According to HSE06 on r2SCAN geometries, an O atom (bonded to 1 Ga and 2 Zn; 3.66 Å from the defect) at an O vacancy (charge +2; the missing O was bonded to 1 In and 2 Ga; nearest metals In at 2.1 Å, Ga at 2.6 Å, Ga at 2.6 Å, In at 3.3 Å and Zn at 3.4 Å) in a-InGaZnO4 (low density, 5.53 g/cc) (remark: such values missed their lab check; a learned potential made the glass) has a quadrupole coupling C_Q of ¹⁷O of 4.32 MHz.
According to HSE06 on r2SCAN geometries, an O atom (bonded to 3 In at 1.99 to 2.11 Å) in amorphous 5:1:3 indium-gallium-zinc oxide (quenched, defect-free, sample ID 4) (remark: such values missed their lab check; a learned potential made the glass) has a quadrupole coupling C_Q of ¹⁷O of -4.23 MHz.
According to HSE06 on r2SCAN geometries, an O atom (bonded to 2 In and 1 Ga at 1.90 to 2.16 Å) in amorphous 5:1:6 indium-gallium-zinc oxide (quenched, defect-free, sample ID 4) (remark: such values missed their lab check; a learned potential made the glass) has a quadrupole coupling C_Q of ¹⁷O of 4.18 MHz.
According to r²SCAN, an O atom (bonded to 4 In; 3.32 Å from the defect) at an O vacancy holding one H (charge -1; as H on metal; the missing O was bonded to 2 In and 1 Ga; nearest metals In at 1.8 Å, In at 2.2 Å, Ga at 2.9 Å, Ga at 3.2 Å and Ga at 3.2 Å) in amorphous In-Ga oxide (In:Ga = 2:1) (remark: such values missed their lab check; a learned potential made the glass; it may ionize in a larger cell; metals trap two of the electrons, and in HSE06 such forms are almost never as stable as charge +1) has a quadrupole coupling C_Q of ¹⁷O of -2.02 MHz and a field-gradient asymmetry η of 0.26.
According to HSE06 on r2SCAN geometries, an O atom (bonded to 4 In; 3.64 Å from the defect) at interstitial H (charge -1; as a hydroxyl; nearest metals In at 2.6 Å, In at 2.7 Å, In at 2.8 Å, In at 2.9 Å and In at 3.0 Å) in amorphous form of In2O3 (remark: such values missed their lab check; a learned potential made the glass; metals trap two of the electrons, and in HSE06 such forms are almost never as stable as charge +1; includes a lasting rearrangement of the glass) has a quadrupole coupling C_Q of ¹⁷O of -2.39 MHz.
At the LAK on r2SCAN geometries level, an O atom (bonded to 1 In, 1 Ga and 1 Zn; 3.64 Å from the defect) at interstitial H (charge -1; as a hydroxyl; nearest metals Ga at 2.4 Å, In at 2.5 Å, Ga at 2.8 Å, Ga at 2.9 Å and In at 3.0 Å) in amorphous 1:2:1 indium-gallium-zinc oxide (remark: such values missed their lab check; a learned potential made the glass; it may ionize in a larger cell; metals trap two of the electrons, and in HSE06 such forms are almost never as stable as charge +1; includes a lasting rearrangement of the glass; the sign means little, as η is near 1) shows a quadrupole coupling C_Q of ¹⁷O of 4.81 MHz.
At the LAK on r2SCAN geometries level, an O atom (bonded to 2 In and 1 Ga; 3.51 Å from the defect) at an O vacancy holding one H (charge -1; as H on metal; the missing O was bonded to 2 In and 1 Ga; nearest metals In at 2.0 Å, In at 2.0 Å, In at 3.4 Å, In at 3.4 Å and In at 3.5 Å) in a-In-Ga-O (cation ratio In:Ga = 3:1) (remark: such values missed their lab check; a learned potential made the glass; metals trap two of the electrons, and in HSE06 such forms are almost never as stable as charge +1) shows a quadrupole coupling C_Q of ¹⁷O of 4.59 MHz.
At the r²SCAN level, an O atom (bonded to 1 In and 3 Zn; 3.44 Å from the defect) at an O vacancy holding two H (charge +2; as one H on metal and a hydroxyl; the missing O was bonded to 2 In and 2 Zn; nearest metals Zn at 1.9 Å, In at 2.0 Å, In at 2.3 Å, Zn at 3.0 Å and Zn at 3.5 Å) in a-In-Zn-O (cation ratio In:Zn = 1:2) (remark: such values missed their lab check; a learned potential made the glass; the sign means little, as η is near 1) shows a quadrupole coupling C_Q of ¹⁷O of 2.61 MHz and a field-gradient asymmetry η of 0.93.
According to LAK on r2SCAN geometries, an O atom (bonded to 3 In and 1 Ga; 3.92 Å from the defect) at interstitial H (charge +1; as a hydroxyl; nearest metals Ga at 2.5 Å, Ga at 2.7 Å, In at 2.7 Å, In at 2.7 Å and Ga at 2.8 Å) in amorphous In-Ga oxide (In:Ga = 1:1) (remark: such values missed their lab check; a learned potential made the glass) has a quadrupole coupling C_Q of ¹⁷O of -3.58 MHz.
According to HSE06 on r2SCAN geometries, an O atom (bonded to 4 In at 2.09 to 2.28 Å) in a-In-Zn-O (cation ratio In:Zn = 5:1) (quenched, defect-free, sample ID 2) (remark: such values missed their lab check; a learned potential made the glass; the sign means little, as η is near 1) has a quadrupole coupling C_Q of ¹⁷O of -3.11 MHz.
At the LAK on r2SCAN geometries level, an O atom (bonded to 3 Ga; 2.73 Å from the defect) at an O vacancy (charge +2; the missing O was bonded to 3 Ga; nearest metals Ga at 1.9 Å, Ga at 2.0 Å, Ga at 2.1 Å, Ga at 2.7 Å and Ga at 2.9 Å) in amorphous form of Ga2O3 (remark: such values missed their lab check; a learned potential made the glass) shows a quadrupole coupling C_Q of ¹⁷O of 6.20 MHz.
At the HSE06 on r2SCAN geometries level, an O atom (bonded to 2 In and 2 Zn; 3.90 Å from the defect) (the higher in coupling of 2 such) at an O vacancy holding one H (charge -1; as H on metal; the missing O was bonded to 1 In and 3 Zn; nearest metals In at 1.4 Å, Zn at 1.8 Å, Zn at 2.1 Å, Zn at 2.7 Å and Zn at 3.3 Å) in a-In-Zn-O (cation ratio In:Zn = 1:3) (remark: such values missed their lab check; a learned potential made the glass; it may ionize in a larger cell; metals trap two of the electrons, and in HSE06 such forms are almost never as stable as charge +1) shows a quadrupole coupling C_Q of ¹⁷O of 2.22 MHz.
According to HSE06 on r2SCAN geometries, an O atom (bonded to 2 Ga and 1 Zn at 1.80 to 1.99 Å) in amorphous 2:2:1 indium-gallium-zinc oxide (quenched, defect-free, sample ID 4) (remark: such values missed their lab check; a learned potential made the glass) has a quadrupole coupling C_Q of ¹⁷O of 5.01 MHz.
At the LAK on r2SCAN geometries level, an O atom (bonded to 3 In and 1 Zn; 2.67 Å from the defect) at an O vacancy holding two H (charge +2; as one H on metal and a hydroxyl; the missing O was bonded to 3 In and 1 Zn; nearest metals Zn at 1.9 Å, In at 2.2 Å, In at 2.2 Å, In at 2.7 Å and Zn at 3.3 Å) in amorphous In-Zn oxide (In:Zn = 1:1) (remark: such values missed their lab check; a learned potential made the glass; the structure isn't a minimum in HSE06; the sign means little, as η is near 1) shows a quadrupole coupling C_Q of ¹⁷O of 2.49 MHz.
According to r2SCAN with semicore states, an O atom (bonded to 3 In and 1 Zn at 2.13 to 2.25 Å) in amorphous In-Ga-Zn oxide (In:Ga:Zn = 10:1:1) (defect-free, quenched sample 1) (remark: such values missed their lab check; a learned potential made the glass) has a quadrupole coupling C_Q of ¹⁷O of 1.99 MHz.
According to HSE06 on r2SCAN geometries, an O atom (bonded to 2 In, 1 Ga and 1 Zn; 3.19 Å from the defect) at interstitial H (charge -1; as a hydroxyl; nearest metals Zn at 2.4 Å, Zn at 2.5 Å, In at 2.6 Å, In at 2.6 Å and In at 2.7 Å) in amorphous In-Ga-Zn oxide (In:Ga:Zn = 2:1:3) (remark: such values missed their lab check; a learned potential made the glass; metals trap two of the electrons, and in HSE06 such forms are almost never as stable as charge +1; includes a lasting rearrangement of the glass) has a quadrupole coupling C_Q of ¹⁷O of 2.63 MHz.
At the LAK on r2SCAN geometries level, an O atom (bonded to 1 In and 2 Ga; 3.76 Å from the defect) at interstitial H (charge -1; as H on metal; nearest metals Ga at 1.7 Å, Ga at 1.8 Å, Ga at 2.3 Å, Ga at 2.8 Å and In at 3.3 Å) in a-In-Ga-O (cation ratio In:Ga = 1:5) (remark: such values missed their lab check; a learned potential made the glass; usually not the lowest form at this charge) shows a quadrupole coupling C_Q of ¹⁷O of 3.68 MHz.
At the HSE06 on r2SCAN geometries level, an O atom (bonded to 1 In, 1 Ga and 1 Zn; to 1 In, 2 Ga and 1 Zn without the defect; 3.87 Å from the defect) at an O vacancy (charge +2; the missing O was bonded to 1 In, 1 Ga and 1 Zn; nearest metals In at 2.2 Å, Ga at 2.5 Å, Zn at 2.7 Å, Zn at 3.0 Å and Ga at 3.8 Å) in amorphous 1:3:2 indium-gallium-zinc oxide (remark: such values missed their lab check; a learned potential made the glass; includes a lasting rearrangement of the glass) shows a quadrupole coupling C_Q of ¹⁷O of 2.99 MHz.
According to LAK on r2SCAN geometries, an O atom (bonded to 2 Ga and 1 Zn; 2.95 Å from the defect) at an O vacancy (charge 0; the missing O was bonded to 2 Ga and 1 Zn; nearest metals Ga at 1.4 Å, Ga at 1.7 Å, Zn at 2.0 Å, Zn at 3.0 Å and In at 3.2 Å) in amorphous 2:1:2 indium-gallium-zinc oxide (remark: such values missed their lab check; a learned potential made the glass) has a quadrupole coupling C_Q of ¹⁷O of 3.69 MHz.
At the HSE06 on r2SCAN geometries level, an O atom (bonded to 1 In and 2 Ga; 3.24 Å from the defect) at interstitial H (charge +1; as a hydroxyl; nearest metals Zn at 2.4 Å, In at 2.5 Å, Zn at 2.6 Å, In at 2.7 Å and Ga at 3.0 Å) in amorphous 4:2:3 indium-gallium-zinc oxide (remark: such values missed their lab check; a learned potential made the glass) shows a quadrupole coupling C_Q of ¹⁷O of 5.30 MHz.
At the r²SCAN level, an O atom (bonded to 2 Ga and 1 Zn at 1.77 to 1.91 Å) in amorphous 1:3:6 indium-gallium-zinc oxide (quenched, defect-free, sample ID 4) (remark: such values missed their lab check; a learned potential made the glass) shows a quadrupole coupling C_Q of ¹⁷O of 4.86 MHz and a field-gradient asymmetry η of 0.79.
At the r2SCAN with semicore states level, an O atom (bonded to 2 In and 2 Zn at 1.96 to 2.31 Å) in amorphous In-Ga-Zn oxide (In:Ga:Zn = 4:1:1) (defect-free, quenched sample 4) (remark: such values missed their lab check; a learned potential made the glass) shows a quadrupole coupling C_Q of ¹⁷O of 1.04 MHz.
According to HSE06 on r2SCAN geometries, an O atom (bonded to 2 In, 1 Ga and 1 Zn; 3.99 Å from the defect) at interstitial H (charge +1; as a hydroxyl; nearest metals Zn at 2.5 Å, Zn at 2.6 Å, Zn at 2.6 Å, Zn at 2.9 Å and Zn at 3.0 Å) in amorphous 1:1:2 indium-gallium-zinc oxide (remark: such values missed their lab check; a learned potential made the glass; includes a lasting rearrangement of the glass) has a quadrupole coupling C_Q of ¹⁷O of 2.22 MHz.
At the r²SCAN level, an O atom (bonded to 1 In and 2 Ga; to 2 In and 1 Ga without the defect; 2.06 Å from the defect) at an O vacancy (charge 0; the missing O was bonded to 2 In and 2 Ga; nearest metals Ga at 1.8 Å, In at 1.8 Å, Ga at 2.2 Å, In at 2.8 Å and Ga at 3.5 Å) in a-In-Ga-O (cation ratio In:Ga = 1:2) (remark: such values missed their lab check; a learned potential made the glass; includes a lasting rearrangement of the glass) shows a quadrupole coupling C_Q of ¹⁷O of 4.53 MHz and a field-gradient asymmetry η of 0.34.